We ran r2SCAN on an O atom (bonded to 2 In and 2 Zn; 3.94 Å from the defect) at an O vacancy holding one H (charge -1; as H on metal; the missing O was bonded to 2 In and 2 Zn; nearest metals Zn at 2.1 Å, In at 2.2 Å, In at 2.3 Å, Zn at 2.3 Å and Ga at 3.4 Å) in amorphous InGaZnO4 with a low mass density of 5.24 g cm⁻³ (remark: such values missed their lab check; a learned potential made the glass; it may ionize in a larger cell; metals trap two of the electrons, and in HSE06 such forms are almost never as stable as charge +1) and found that its NQCC C_Q for ¹⁷O is 4.64 MHz and its EFG asymmetry parameter η is 0.36.